Computed values

SG4 run on Ba1 Na2 S3 Se1 Si1 (P1, no. 1) finished: formation energy = -1.25 eV/atom
SOGGA run on Cu4 Ir1 Ni5 (P4/mmm, no. 123) finished: formation energy = 0.05 eV/atom
PET-OMat-S (machine-learned potential) run on Co1 Fe1 Pd1 V1 (Pmmm, no. 47) finished: formation energy = -0.12 eV/atom
LAK run on Co1 Ga5 La1 (P4/mmm, no. 123) (remark: doubtful: it includes the strain energy of another functional's geometry) finished: formation energy = -0.33 eV/atom